Calculated properties

Q: What does r²SCAN give for a (001) slab of PbZr3O8 (I-42m, no. 121) (terminated by 2 O over PbZr, from the bulk band edges)?
A: The electron affinity is 4.9 eV.

Task: estimate the HSE result for the La_Zr-Ti_Hf complex in ordered Hf0.5Zr0.5O2 (Pc, no. 7) (compositionally ordered alloy) (remark: the host may rearrange around La_Zr–Ti_Hf(+1); the host may rearrange around La_Zr(+2); the host may rearrange around Ti_Hf(+2)).
Answer: binding energy of the complex (energy cost of separating the pair) for Fermi level at the host's own trapped hole's level 0.06 eV

Q: What does r2SCAN+rVV10 give for a neutral Bi vacancy in LaGaBi2 (P6/mmm) (site 1b at 0 0 0.5, Bi-rich)?
A: The E_form is 0.8 eV.

Task: estimate the r2SCAN with HSE06 band edges result for the point defect La_Ca in Ca2VO4Cl (Pbcm, no. 57) (Wyckoff 4d, x = 0.36, y = 0.53, z = 0.25) (remark: further charges may be stable).
Answer: FWHM at 300 K of the luminescence from hole capture by a centre of charge 0 0.58 eV

Q: What does r2SCAN with HSE06 band edges give for the point defect Se_As in CaMg2As2 (P-3m1, no. 164)?
A: The transition level ε(+/0) measured from the VBM is 1.88 eV and the transition level ε(+/0) measured down from the CBM is 0.03 eV.

Task: estimate the r2SCAN with HSE06 band edges result for the point defect O_F in ErMoO4F (P2_1/c, no. 14).
Answer: number of unpaired electrons (q = +3) 0.00, number of unpaired electrons (q = +2) 1, number of unpaired electrons (q = +1) 0.00, number of unpaired electrons (q = 0) 1 and number of unpaired electrons (q = -1) 0.00

Q: What does r2SCAN with HSE06 band edges give for F vacancy in SrCaMg2F8 (I-4) (site 8g at 0.18 0.75 0.83) (remark: From another starting structure this defect rearranged the whole cell, so a lower form exists, its energies are upper limits, and its levels may be wrong)?
A: The E_ZPL (hole capture, initial charge 0) is 7.61 eV, the dFC (hole capture, initial charge state 0) is 2.58 eV, the average phonon energy ⟨ħω⟩ for hole trapping at a defect of charge 0 is 36 meV, the lower-bound Huang-Rhys factor for capture of a hole by the defect with charge 0 is 70.8, the ΔEb (classical, nonradiative hole capture, q = 0) is 2.45 eV and the vertical emission energy for radiative hole capture by the 0 state is 5.03 eV.

Q: What does r²SCAN give for the point defect V_B (q = 0) in Sc3Rh5B2 (P4/mbm, no. 127) (under boron-rich conditions)?
A: The unrelaxed E_form is 1.85 eV and the total magnetic moment change ΔM is 0.0 μB.